Computed values

Calculations on HF adsorbed on W(110) with optB88-vdW//rev-vdW-DF2 (remark: the same calculation in rev-vdW-DF2 missed its lab check on binding energies) yield an adsorption free energy in the harmonic approximation at 200 °C and 10 Pa of 0.63 eV, an adsorption free energy in the harmonic approximation at 300 °C and 10 Pa of 0.83 eV and an adsorption free energy in the harmonic approximation at 400 °C and 10 Pa of 1.02 eV.

With r2SCAN+rVV10//rev-vdW-DF2, we obtain for cyclo[CH2CH2CH2CHCH](ads) on CoSi2(110), Co/Si-terminated (remark: the same calculation in rev-vdW-DF2 missed its lab check on binding energies) an adsorption free energy in the harmonic approximation at 200 °C and 10 Pa of -0.16 eV, an adsorption free energy in the harmonic approximation at 300 °C and 10 Pa of 0.12 eV and an adsorption free energy in the harmonic approximation at 400 °C and 10 Pa of 0.40 eV.

With rev-vdW-DF2, we obtain for SiH3F* on Mo(110) (remark: this method missed its lab check on binding energies) an adsorption free energy in the harmonic approximation at 200 °C and 10 Pa of -1.31 eV, an adsorption free energy in the harmonic approximation at 300 °C and 10 Pa of -1.06 eV and an adsorption free energy in the harmonic approximation at 400 °C and 10 Pa of -0.81 eV.

With r2SCAN+rVV10//rev-vdW-DF2, we obtain for CH2CCH2 adsorbed on Co(0001) (remark: the same calculation in rev-vdW-DF2 missed its lab check on binding energies; the program warned about an electronic state) an adsorption free energy in the harmonic approximation at 200 °C and 10 Pa of -0.56 eV, an adsorption free energy in the harmonic approximation at 300 °C and 10 Pa of -0.30 eV and an adsorption free energy in the harmonic approximation at 400 °C and 10 Pa of -0.04 eV.

Calculations on SiH3Cl surface species on a TaSi2(10-12) slab with silicon termination with optB88-vdW//rev-vdW-DF2 (remark: the same calculation in rev-vdW-DF2 missed its lab check on binding energies) yield an adsorption free energy in the harmonic approximation at 200 °C and 10 Pa of 0.42 eV, an adsorption free energy in the harmonic approximation at 300 °C and 10 Pa of 0.67 eV and an adsorption free energy in the harmonic approximation at 400 °C and 10 Pa of 0.92 eV.

Calculations on CH3F on Ni-terminated delta-Ni2Si(100) (axes b < a < c) with r2SCAN+rVV10//rev-vdW-DF2 (remark: the same calculation in rev-vdW-DF2 missed its lab check on binding energies) yield an adsorption free energy in the harmonic approximation at 200 °C and 10 Pa of 0.55 eV, an adsorption free energy in the harmonic approximation at 300 °C and 10 Pa of 0.75 eV and an adsorption free energy in the harmonic approximation at 400 °C and 10 Pa of 0.95 eV.

Calculations on Zn(C2H5)(hfac)(ads) on Ru(0001) (hfac: hexafluoroacetylacetonate) with r2SCAN+rVV10//rev-vdW-DF2 (remark: the same calculation in rev-vdW-DF2 missed its lab check on binding energies) yield an adsorption free energy in the harmonic approximation at 200 °C and 10 Pa of -2.17 eV, an adsorption free energy in the harmonic approximation at 300 °C and 10 Pa of -1.85 eV and an adsorption free energy in the harmonic approximation at 400 °C and 10 Pa of -1.53 eV.

Calculations on Al(CH2CHCH2)I2 adsorbed on Al/Co-terminated CoAl(110) with optB88-vdW//rev-vdW-DF2 (remark: the same calculation in rev-vdW-DF2 missed its lab check on binding energies; an adsorbate has partly split; close to its periodic image, so may depend on the cell's size; some starts fell apart, so it may be short-lived) yield an adsorption free energy in the harmonic approximation at 200 °C and 10 Pa of -1.76 eV, an adsorption free energy in the harmonic approximation at 300 °C and 10 Pa of -1.44 eV and an adsorption free energy in the harmonic approximation at 400 °C and 10 Pa of -1.12 eV.

Calculations on a SiH2I2 surface species on NiSi(010) with Ni and Si in the outermost layer (axis lengths b < a < c) with optB88-vdW//rev-vdW-DF2 (remark: the same calculation in rev-vdW-DF2 missed its lab check on binding energies; some starts fell apart, so it may be short-lived) yield an adsorption free energy in the harmonic approximation at 200 °C and 10 Pa of 0.12 eV, an adsorption free energy in the harmonic approximation at 300 °C and 10 Pa of 0.39 eV and an adsorption free energy in the harmonic approximation at 400 °C and 10 Pa of 0.65 eV.

With optB88-vdW//rev-vdW-DF2, we obtain for SiClF3 on the Si-terminated (021) facet of TiSi2 in the C49 structure (axis convention a < c < b) (remark: the same calculation in rev-vdW-DF2 missed its lab check on binding energies) an adsorption free energy in the harmonic approximation at 200 °C and 10 Pa of 0.84 eV, an adsorption free energy in the harmonic approximation at 300 °C and 10 Pa of 1.07 eV and an adsorption free energy in the harmonic approximation at 400 °C and 10 Pa of 1.29 eV.

With optB88-vdW//rev-vdW-DF2, we obtain for Al(C2H5)Cl2 adsorbed on Al3Sc(111) exposing both Al and Sc atoms (remark: the same calculation in rev-vdW-DF2 missed its lab check on binding energies) an adsorption free energy in the harmonic approximation at 200 °C and 10 Pa of -0.54 eV, an adsorption free energy in the harmonic approximation at 300 °C and 10 Pa of -0.27 eV and an adsorption free energy in the harmonic approximation at 400 °C and 10 Pa of -0.01 eV.

Calculations on SiH3Cl* on Cu(111) with r2SCAN+rVV10//rev-vdW-DF2 (remark: the same calculation in rev-vdW-DF2 missed its lab check on binding energies) yield an adsorption free energy in the harmonic approximation at 200 °C and 10 Pa of 0.34 eV, an adsorption free energy in the harmonic approximation at 300 °C and 10 Pa of 0.58 eV and an adsorption free energy in the harmonic approximation at 400 °C and 10 Pa of 0.82 eV.

With r2SCAN+rVV10//rev-vdW-DF2, we obtain for AlH3 adsorbed on Al/Rh-terminated RhAl(110) (remark: the same calculation in rev-vdW-DF2 missed its lab check on binding energies) an adsorption free energy in the harmonic approximation at 200 °C and 10 Pa of -2.58 eV, an adsorption free energy in the harmonic approximation at 300 °C and 10 Pa of -2.36 eV and an adsorption free energy in the harmonic approximation at 400 °C and 10 Pa of -2.13 eV.

With r2SCAN+rVV10//rev-vdW-DF2, we obtain for Al(N(CH3)2)2Cp adsorbed on Al-terminated Al3Ta(110) (remark: the same calculation in rev-vdW-DF2 missed its lab check on binding energies) an adsorption free energy in the harmonic approximation at 200 °C and 10 Pa of -1.52 eV, an adsorption free energy in the harmonic approximation at 300 °C and 10 Pa of -1.17 eV and an adsorption free energy in the harmonic approximation at 400 °C and 10 Pa of -0.83 eV.

With rev-vdW-DF2, we obtain for NbH3Cp2 adsorbed on Si-terminated NbSi2(10-12) (remark: this method missed its lab check on binding energies) an adsorption free energy in the harmonic approximation at 200 °C and 10 Pa of -0.15 eV, an adsorption free energy in the harmonic approximation at 300 °C and 10 Pa of 0.12 eV and an adsorption free energy in the harmonic approximation at 400 °C and 10 Pa of 0.39 eV.

Calculations on WOCl4* on Si-terminated t-WSi2(112) with optB88-vdW//rev-vdW-DF2 (remark: the same calculation in rev-vdW-DF2 missed its lab check on binding energies; some starts fell apart, so it may be short-lived) yield an adsorption free energy in the harmonic approximation at 200 °C and 10 Pa of -1.04 eV, an adsorption free energy in the harmonic approximation at 300 °C and 10 Pa of -0.77 eV and an adsorption free energy in the harmonic approximation at 400 °C and 10 Pa of -0.50 eV.

With RPBE//rev-vdW-DF2, we obtain for surface-bound Al(CH3CH(CH2)CH3)I2 on the (110) facet of gamma-phase TiAl terminated by aluminum atoms (remark: the same calculation in rev-vdW-DF2 missed its lab check on binding energies; some starts fell apart, so it may be short-lived) an adsorption free energy in the harmonic approximation at 200 °C and 10 Pa of 0.59 eV, an adsorption free energy in the harmonic approximation at 300 °C and 10 Pa of 0.88 eV and an adsorption free energy in the harmonic approximation at 400 °C and 10 Pa of 1.16 eV.

With optB88-vdW//rev-vdW-DF2, we obtain for SiO* on Ir(211) (remark: the same calculation in rev-vdW-DF2 missed its lab check on binding energies) an adsorption free energy in the harmonic approximation at 200 °C and 10 Pa of -2.52 eV, an adsorption free energy in the harmonic approximation at 300 °C and 10 Pa of -2.26 eV and an adsorption free energy in the harmonic approximation at 400 °C and 10 Pa of -2.01 eV.

Calculations on F adatom on Si-terminated Mo3Si(110) with r2SCAN+rVV10//rev-vdW-DF2 (remark: the same calculation in rev-vdW-DF2 missed its lab check on binding energies) yield an adsorption free energy in the harmonic approximation at 200 °C and 10 Pa of -3.91 eV, an adsorption free energy in the harmonic approximation at 300 °C and 10 Pa of -3.71 eV and an adsorption free energy in the harmonic approximation at 400 °C and 10 Pa of -3.50 eV.

With rev-vdW-DF2, we obtain for Cu(P(CH3)3)Cp adsorbed on Al-terminated θ-CuAl2(001) (remark: this method missed its lab check on binding energies) an adsorption free energy in the harmonic approximation at 200 °C and 10 Pa of -0.38 eV, an adsorption free energy in the harmonic approximation at 300 °C and 10 Pa of -0.09 eV and an adsorption free energy in the harmonic approximation at 400 °C and 10 Pa of 0.18 eV.

With rev-vdW-DF2, we obtain for CH3CCH adsorbed on Sc/Si-terminated ScSi(010) (axes c < a < b) (remark: this method missed its lab check on binding energies) an adsorption free energy in the harmonic approximation at 200 °C and 10 Pa of -0.53 eV, an adsorption free energy in the harmonic approximation at 300 °C and 10 Pa of -0.26 eV and an adsorption free energy in the harmonic approximation at 400 °C and 10 Pa of 0.01 eV.

With rev-vdW-DF2, we obtain for HiPr-amd adsorbed on Si-terminated NiSi2(111) (HiPr-amd: N,N'-diisopropylacetamidine) (remark: this method missed its lab check on binding energies) an adsorption free energy in the harmonic approximation at 200 °C and 10 Pa of 0.12 eV, an adsorption free energy in the harmonic approximation at 300 °C and 10 Pa of 0.42 eV and an adsorption free energy in the harmonic approximation at 400 °C and 10 Pa of 0.73 eV.

Calculations on Zn(Me-amd)(C2H5) adsorbed on Ni(111) (Me-amd: N,N'-dimethylacetamidinate) with optB88-vdW//rev-vdW-DF2 (remark: the same calculation in rev-vdW-DF2 missed its lab check on binding energies; some starts fell apart, so it may be short-lived) yield an adsorption free energy in the harmonic approximation at 200 °C and 10 Pa of -0.96 eV, an adsorption free energy in the harmonic approximation at 300 °C and 10 Pa of -0.62 eV and an adsorption free energy in the harmonic approximation at 400 °C and 10 Pa of -0.29 eV.

With rev-vdW-DF2, we obtain for SiF3N(CH3)2/PtSi(011), Si-terminated, axes b < a < c (remark: this method missed its lab check on binding energies) an adsorption free energy in the harmonic approximation at 200 °C and 10 Pa of 0.62 eV, an adsorption free energy in the harmonic approximation at 300 °C and 10 Pa of 0.90 eV and an adsorption free energy in the harmonic approximation at 400 °C and 10 Pa of 1.18 eV.